## BaSr$_{2}$CaSb$_{2}$O (space group #107)
SCAN results
remark: doubtful: it includes the strain energy of another functional's geometry
formation energy: -1.8 eV per atom

## Sn$_{6}$Si$_{3}$C (space group #119), at p = 2 GPa
PBEsol results
volume: 25 Å³ per atom

## RhLi$_{7}$ (space group #225)
LDA results
density of states within about 0.2 eV of the Fermi level: 0.405 states/eV per atom

## ordered Cs$_{0.5}$K$_{1.5}$S (space group #115)
HSE06 results
lattice constant a: 5.406 Å
lattice constant c: 7.642 Å
density: 2.337 g/cm³
mean distance to the nearest neighbour: 3.289 Å

## barium metaniobate (space group #51)
r2SCAN results
remark: doubtful: the result may have an error that comes from the set-up or the analysis
electron effective mass: 0.65 electron masses

## ordered PtGe$_{0.5}$Si$_{0.5}$ (space group #26)
MACE-MPA-0 (machine-learned potential) results
remark: without LO-TO splitting
highest zone-center phonon: 358 cm⁻¹

## Mg3HgZn2S6 (space group P1), Cm order with 33% unlike pairs
PBEsol results
calculated band gap: 1.7 eV

## RuNi$_{2}$Pt$_{2}$Pd (space group #123)
PBEsol results
magnetic moment: 0.2 μB per atom

## TaCrIr6 (space group P4/mmm)
PBEsol results
remark: without LO-TO splitting
highest zone-center phonon: 220 cm⁻¹

## YTiZr6 (space group P-6m2)
MACE-MPA-0 (machine-learned potential) results
lowest optical phonon at the zone centre (negative if imaginary): 56.05 cm⁻¹

## CoAg$_{2}$Cu$_{2}$ (space group #139), (001) plane strained biaxially by +1%
mTASK results
density of states within about 0.2 eV of the Fermi level: 0.371 states/eV per atom
spin polarisation near the Fermi level: -34.24 %
largest spin moment on one atom: 2.010 μB

## Sc$_{2}$Co$_{3}$Al (space group #194), at the lattice parameters of Sc$_{2}$Co$_{3}$In
PBEsol results
bulk modulus: 86 GPa

## ordered Ta$_{0.5}$Nb$_{0.5}$C (space group #12), C2/m configuration
PET-OMAD-S (machine-learned potential) results
transverse speed of sound in a polycrystal: 3.609 km/s
elastic Debye temperature: 538.8 K

## SrCd$_{2}$YTe$_{4}$ (space group #74), Imma chemical order, 46% hetero-pairs
r2SCAN results
formation energy: -1.1 eV per atom

## V$_{4}$W$_{3}$ (space group #166)
PBEsol results
density of states within about 0.2 eV of the Fermi level: 0.981 states/eV per atom

## Li$_{14}$Mn$_{2}$O$_{9}$ (space group #147), +3% equibiaxial strain in (0001), other strain components zero
PBEsol+U results
largest spin moment on one atom: 4.481 μB

## ScV$_{2}$B$_{6}$ (space group #191), P6/mmm chemical order, 50% hetero-pairs
r2SCAN results
density of states within about 0.4 eV of the Fermi level: 0.301 states/eV per atom

## SnCd$_{3}$STe$_{3}$ (space group #156)
PET-OMat-S (machine-learned potential) results
elastic constant C44: 10.04 GPa
Poisson's ratio (Hill average): 0.346
longitudinal speed of sound in a polycrystal: 2.916 km/s
transverse speed of sound in a polycrystal: 1.414 km/s
elastic Debye temperature: 144.3 K

## SrCu$_{2}$O$_{2}$ (space group #141), (001) plane strained biaxially by +2%
PET-OMat-S (machine-learned potential) results
volume: 15 Å³ per atom

## TaNb$_{4}$TiC$_{3}$ (space group #8)
r2SCAN results
mean distance from the Ti site to its 3 nearest neighbours: 2.145 Å

## Ta$_{4}$RuFe$_{3}$ (space group #123)
PET-OMat-S (machine-learned potential) results
shear modulus (Hill average): 67.76 GPa
Young's modulus (Hill average): 184.2 GPa
elastic constant C11: 310.7 GPa
elastic constant C12: 163.9 GPa
elastic constant C13: 178.7 GPa
elastic constant C33: 301.4 GPa

## BaBiO3 (space group Pm-3m), at 16 GPa
LAK results
density of states within about 0.2 eV of the Fermi level: 0.135 states/eV per atom

## PdAgZnAl (space group #216)
HSE06 results
bulk modulus: 127 GPa

## anti-Ruddlesden–Popper Ca$_{4}$Bi$_{2}$O, (100) plane strained biaxially by +3%
r2SCAN results
calculated band gap: 1.0 eV